{"compound": "RhIn₂(1 0 0) surface", "space_group": "P4/mmm", "method": "learned potential, on a structure that it relaxed and DFT didn't", "CO adsorption energy from a machine learning potential (structure relaxed with that potential, not DFT) [eV]": -0.94}
{"compound": "PbSn₉O₂₀", "space_group": "P2/c", "method": "r²SCAN+rVV10", "B0 [GPa]": 195}
{"compound": "CdZnBe₂Te₄", "space_group": "I4̄", "system": "point defect Hᵢ", "method": "the study of a defect (r²SCAN+rVV10, against HSE06's band edges)", "defect formation energy E_f (EF at midgap, most favorable chemical potentials) [eV]": 1.80}
{"compound": "BaIr2P2", "space_group": "C2/c", "system": "(10-1) surface", "method": "DFT (r2SCAN)", "surface energy per unit area [J m-2]": 0.84}
{"compound": "Rb₂Mg₃Mo₆O₁₆", "space_group": "P6₃/mmc", "method": "hybrid DFT (HSE06)", "theoretical smallest valence-to-conduction band separation at the same k-point [eV]": 2.78}
{"compound": "Ag₃AsSe₄(0 1 0) surface", "space_group": "Pmn2₁", "method": "r²SCAN+rVV10", "surface energy per unit area [J m-2]": 0.27}
{"compound": "Zr₅Ti₇O₂₄", "space_group": "Pc", "system": "point defect V_Ti×, Ti-rich regime", "method": "DFT (r2SCAN)", "formation energy E_f [eV]": 13.42}
{"compound": "Y₄Pt₂N", "space_group": "Fd3̄m", "method": "DFT (PBEsol)", "density [g/cm3]": 9.05, "formation energy ΔEcp relative to the most competing phases [meV/atom]": 54}